Calculated properties

## NiAu₂Zn in P4/mmm, No. 123
HSE06 hybrid DFT results
computed band gap: 0.00 eV

## LiAg in R-3m
DFT-LDA results
density of states within about 0.2 eV of the Fermi level: 0.322 states/eV per atom
mean Fermi velocity: 10.01 10⁵ m/s
Drude plasma energy (mean over directions): 7.711 eV
Drude plasma energy (in the basal plane): 8.240 eV
Drude plasma energy (along c): 6.526 eV
resistivity times mean free path, ρλ (mean over directions): 9.039 10⁻¹⁶ Ω m²

## CrCu₃ in Fm3̄m, No. 225
HSE06 hybrid DFT results
remark: not the ground state
lowest optical phonon at the zone centre (negative if imaginary): 144.6 cm⁻¹

## VWCN in Amm2, No. 38
DFT (PBEsol) results
remark: without LO-TO splitting
highest zone-center phonon frequency: 822 cm-1

## YZn₆Sb in P4/mmm, No. 123
DFT (PBEsol) results
lowest optical phonon at the zone centre (negative if imaginary): -37.82 cm⁻¹

## HgTlAlSeTe3 in P1
mBEEF results
formation energy: -0.38 eV/atom

## LiPd2Au9 in P-3m1
OFR2 results
density of states within about 0.4 eV of the Fermi level: 0.326 states/eV per atom

## Ag₂CdSiSe₄ in I4̄2m, No. 121
HSE06 hybrid DFT results
volume: 25.9 Å³/atom

## Hf₂S in P6₃/mmc, No. 194, biaxial ε∥ = +2.4%, (101̄0) plane
mBEEF results
energy relative to the unstrained cell: 17.09 meV/atom
mean in-plane stress, positive in tension: 5.839 GPa

## LaCoSi in I4₁md, No. 109, constrained to the LaPdSi lattice
MACE-MPA-0 (machine-learned potential) results
remark: without LO-TO splitting
highest zone-center phonon frequency: 216 cm-1

## RuAu in P3̄m1, No. 164
r2SCAN meta-GGA results
resistivity from phonons at 300 K (in the basal plane): 12.63 μΩ cm
resistivity from phonons at 300 K (along c): 35.02 μΩ cm
electron-phonon coupling constant λ: 0.503
electrons' mean free path at 300 K: 6.259 nm

## RbGeP in R3m
DFT (PBEsol) results
computed band gap: 0.58 eV

## Ga₃PAs₂ in Imm2, No. 44, constrained to the Al₃PAs₂ lattice
HSE06 hybrid DFT results
computed smallest direct gap: 1.756 eV

## La₃Bi₂S in Immm, No. 71
PET-OMAD-S (machine-learned potential) results
remark: without LO-TO splitting
highest zone-center phonon frequency: 223 cm-1

## AgHg₂InSe₂S₂ in Cm, No. 8
PET-MAD-S 1.6 (machine-learned potential) results
lowest optical phonon at the zone centre (negative if imaginary): 11.36 cm⁻¹

## RbLaO₂ in P6₃/mmc, No. 194
DFT (PBEsol) results
bulk modulus: 71 GPa